Crystal	Space group	Case	Method	Remark	Result
Mn8N	Fm-3m	-	PBEsol+DMFT	-	maximum long-time d-shell magnetic moment in the paramagnetic phase 1.253 μ_B; maximum instantaneous local moment of a d shell 2.466 μ_B; quasiparticle mass enhancement 2.009
CaFeAuSi2	I-4m2	-	PBEsol+DMFT	not the ground state	maximum long-time d-shell magnetic moment in the paramagnetic phase 1.213 μ_B; maximum instantaneous local moment of a d shell 2.012 μ_B; quasiparticle mass enhancement 2.495
Ti<sub>3</sub>NbRu<sub>3</sub>Co	Amm2, #38	-	PBEsol+DMFT	-	maximum long-time d-shell magnetic moment in the paramagnetic phase 0.807 μ_B; maximum instantaneous local moment of a d shell 1.728 μ_B; quasiparticle mass enhancement 1.734
W<sub>2</sub>Mo<sub>2</sub>SeTe<sub>7</sub>	Cm, #8	-	PBEsol+DMFT	-	maximum long-time d-shell magnetic moment in the paramagnetic phase 0.000 μ_B; maximum instantaneous local moment of a d shell 1.778 μ_B
Mn	Fm-3m, #225	under 10 GPa pressure	PBEsol+DMFT	-	maximum long-time d-shell magnetic moment in the paramagnetic phase 0.433 μ_B; maximum instantaneous local moment of a d shell 2.040 μ_B; quasiparticle mass enhancement 1.599
FeAlSi<sub>2</sub>	Cmcm, #63	-	PBEsol+DMFT	-	maximum long-time d-shell magnetic moment in the paramagnetic phase 0.104 μ_B; maximum instantaneous local moment of a d shell 1.570 μ_B; quasiparticle mass enhancement 1.159
CrPt<sub>6</sub>Pb	P4/mmm, #123	-	PBEsol+DMFT	-	maximum long-time d-shell magnetic moment in the paramagnetic phase 3.465 μ_B; maximum instantaneous local moment of a d shell 3.711 μ_B
Fe3Ir	P4/mmm	-	PBEsol+DMFT	-	maximum long-time d-shell magnetic moment in the paramagnetic phase 2.291 μ_B; maximum instantaneous local moment of a d shell 2.609 μ_B
Cr<sub>3</sub>Fe<sub>2</sub>Co<sub>2</sub>	Cm, #8	-	PBEsol+DMFT	-	maximum long-time d-shell magnetic moment in the paramagnetic phase 1.565 μ_B; maximum instantaneous local moment of a d shell 2.234 μ_B
C6H8Cl6Cu2N4	P-1	-2.4% biaxial strain in the (001) plane	PBEsol+DMFT	not the ground state	maximum long-time d-shell magnetic moment in the paramagnetic phase 0.049 μ_B; maximum instantaneous local moment of a d shell 0.311 μ_B; quasiparticle mass enhancement 1.010
Cu<sub>5</sub>Co<sub>7</sub>	P3m1, #156	-	PBEsol+DMFT	-	maximum long-time d-shell magnetic moment in the paramagnetic phase 0.921 μ_B; maximum instantaneous local moment of a d shell 1.606 μ_B; quasiparticle mass enhancement 2.266
CaFeSi<sub>2</sub>	Cmcm, #63	under 7.5 GPa pressure	PBEsol+DMFT	-	maximum long-time d-shell magnetic moment in the paramagnetic phase 0.442 μ_B; maximum instantaneous local moment of a d shell 1.671 μ_B; quasiparticle mass enhancement 1.417
Ni<sub>2</sub>Se<sub>3</sub>	Cmcm, #63	-	PBEsol+DMFT	-	maximum long-time d-shell magnetic moment in the paramagnetic phase 0.055 μ_B; maximum instantaneous local moment of a d shell 0.984 μ_B
Mn<sub>2</sub>B<sub>2</sub>Si	Cmmm, #65	-	PBEsol+DMFT	-	maximum long-time d-shell magnetic moment in the paramagnetic phase 0.367 μ_B; maximum instantaneous local moment of a d shell 1.846 μ_B; quasiparticle mass enhancement 1.490
RbTlRuF<sub>6</sub>	F-43m, #216	in the unit cell of KTlRuF<sub>6</sub>	PBEsol+DMFT	-	maximum long-time d-shell magnetic moment in the paramagnetic phase 1.847 μ_B; maximum instantaneous local moment of a d shell 2.079 μ_B
LiRu3C	Pm-3m	on the lattice of LiFe3C	PBEsol+DMFT	-	maximum long-time d-shell magnetic moment in the paramagnetic phase 0.192 μ_B; maximum instantaneous local moment of a d shell 1.502 μ_B; quasiparticle mass enhancement 1.292
Hf<sub>2</sub>ZrNbS<sub>8</sub>	P3m1, #156	under 8 GPa pressure	PBEsol+DMFT	-	maximum long-time d-shell magnetic moment in the paramagnetic phase 0.192 μ_B; maximum instantaneous local moment of a d shell 1.682 μ_B; quasiparticle mass enhancement 1.147
CrSb<sub>3</sub>Se<sub>6</sub>S<sub>2</sub>	C2/m, #12	-	PBEsol+DMFT	-	maximum long-time d-shell magnetic moment in the paramagnetic phase 2.736 μ_B; maximum instantaneous local moment of a d shell 3.081 μ_B
ZrNi<sub>7</sub>	P-6m2, #187	-	PBEsol+DMFT	-	maximum long-time d-shell magnetic moment in the paramagnetic phase 0.277 μ_B; maximum instantaneous local moment of a d shell 1.050 μ_B; quasiparticle mass enhancement 1.822
MnZnGa4O8	F-43m	+1% biaxial strain in the (111) plane	PBEsol+DMFT	-	maximum long-time d-shell magnetic moment in the paramagnetic phase 4.837 μ_B; maximum instantaneous local moment of a d shell 4.853 μ_B
LiNi<sub>2</sub>As<sub>2</sub>	I4/mmm, #139	-	PBEsol+DMFT	-	maximum long-time d-shell magnetic moment in the paramagnetic phase 0.077 μ_B; maximum instantaneous local moment of a d shell 0.995 μ_B; quasiparticle mass enhancement 1.290
CrCo2	Cm	at 12 GPa	PBEsol+DMFT	-	maximum long-time d-shell magnetic moment in the paramagnetic phase 0.271 μ_B; maximum instantaneous local moment of a d shell 2.000 μ_B; quasiparticle mass enhancement 1.474
TiAlO3	Pnma	-3% uniaxial strain along [010]	PBEsol+DMFT	-	maximum long-time d-shell magnetic moment in the paramagnetic phase 0.974 μ_B; maximum instantaneous local moment of a d shell 1.324 μ_B
MnNi<sub>6</sub>Ga	P4/mmm, #123	-	PBEsol+DMFT	-	maximum long-time d-shell magnetic moment in the paramagnetic phase 3.258 μ_B; maximum instantaneous local moment of a d shell 3.491 μ_B
LaCu<sub>3</sub>O<sub>4</sub>	Pm-3n, #223	under 4 GPa pressure	PBEsol+DMFT	-	maximum long-time d-shell magnetic moment in the paramagnetic phase 0.139 μ_B; maximum instantaneous local moment of a d shell 0.634 μ_B; quasiparticle mass enhancement 1.308
TaTiPtAl<sub>3</sub>	P-6m2, #187	-	PBEsol+DMFT	-	maximum long-time d-shell magnetic moment in the paramagnetic phase 0.298 μ_B; maximum instantaneous local moment of a d shell 1.656 μ_B; quasiparticle mass enhancement 1.129
Na<sub>4</sub>Co<sub>3</sub>IrTe<sub>8</sub>	R-3m, #166	-	PBEsol+DMFT	-	maximum long-time d-shell magnetic moment in the paramagnetic phase 0.102 μ_B; maximum instantaneous local moment of a d shell 1.323 μ_B; quasiparticle mass enhancement 1.112
Ti6C3S2	C2/m	-1% biaxial strain in the (100) plane	PBEsol+DMFT	-	maximum long-time d-shell magnetic moment in the paramagnetic phase 0.095 μ_B; maximum instantaneous local moment of a d shell 1.560 μ_B; quasiparticle mass enhancement 1.137
CrFe<sub>5</sub>Al<sub>2</sub>	I4/mmm, #139	uniaxial [001] strain of +1.2%	PBEsol+DMFT	-	maximum long-time d-shell magnetic moment in the paramagnetic phase 1.850 μ_B; maximum instantaneous local moment of a d shell 2.349 μ_B
Fe<sub>2</sub>S<sub>3</sub>	C2/m, #12	-	PBEsol+DMFT	-	maximum long-time d-shell magnetic moment in the paramagnetic phase 2.521 μ_B; maximum instantaneous local moment of a d shell 2.785 μ_B
Ni<sub>4</sub>In<sub>3</sub>Sn<sub>2</sub>Sb	P3m1, #156	biaxially strained by -1.2% in the (0001) plane	PBEsol+DMFT	-	maximum long-time d-shell magnetic moment in the paramagnetic phase 0.038 μ_B; maximum instantaneous local moment of a d shell 0.963 μ_B; quasiparticle mass enhancement 1.165
NiGaSe<sub>2</sub>	Fdd2, #43	-	PBEsol+DMFT	-	maximum long-time d-shell magnetic moment in the paramagnetic phase 0.889 μ_B; maximum instantaneous local moment of a d shell 1.037 μ_B